formula & space group & system & method & remark & result \\
\hline
Pb2MgBr2F4 & P4mm & - & r²SCAN+rVV10 & - & calculated density 5.49 g/cm³; formation energy with respect to competing phases 171 meV per atom; E$_{coh}$ 3.99 eV/atom \\
orthorhombic CsTiBr$_4$ & Cmcm, orthorhombic & - & r²SCAN+rVV10 & - & net spin moment 0.00 μB per atom \\
TiRbF4 & Pmma & - & r²SCAN+rVV10 & - & calculated density 3.67 g/cm³; E$_{coh}$ 5.09 eV/atom \\
NbAl4 & P4/nmm & - & r²SCAN & - & volume 15.9 Å3/atom \\
tetragonal Hf$_2$Pt$_2$Au & P4/mbm, tetragonal & - & PBE & - & volume 18.9 Å3/atom \\
orthorhombic Nb$_3$N$_3$Br$_2$F & Pmmn, orthorhombic & - & r²SCAN+rVV10 & - & net spin moment 0.00 μB per atom \\
orthorhombic ScHf$_2$B$_2$O & Cmmm, orthorhombic & - & PBE & - & enthalpy of formation -1.41 eV/atom \\
FeMoO5P & C2/c & - & r²SCAN & - & volume 11.8 Å3/atom \\
Sr3Zn5 & Fdd2 & - & r²SCAN & - & volume 28.3 Å3/atom \\
monoclinic Li$_5$Ni$_8$Al$_5$O$_{18}$ & C2/m, monoclinic & - & r²SCAN+U & - & net spin moment 0.00 μB per atom \\
BaN2 & Pa-3 & no spin & PBE & - & calculated density 4.51 g/cm³; E$_{coh}$ 4.41 eV/atom; density of states at the Fermi energy 1.43 per eV per atom \\
monoclinic Pr$_2$O$_3$ & - & temperature: 1600 & PET-OMat corrected by r²SCAN, by classical dynamics & - & average linear CTE (300–1600 K, MD with a DFT-corrected MLIP) 12.0 ×10⁻⁶ K⁻¹ \\
orthorhombic CsOH & Cmc2$_1$, orthorhombic & - & HSE06 & - & calculated E$_g$ 5.55 eV \\
monoclinic BaY(BO$_3$)(CO$_3$) & P2$_1$/m, monoclinic & - & r²SCAN & - & calculated density 4.40 g/cm³; E$_{coh}$ 6.59 eV/atom \\
monoclinic Ni$_9$O$_{10}$ & C2/m, monoclinic & - & PBE+U & the magnetic order is undecided & net spin moment 0.21 μB per atom \\
tetragonal NaBS$_2$O$_8$ & P$\bar{4}$, tetragonal & - & G0W0 with spin-orbit coupling & - & calculated E$_g$ 10.00 eV \\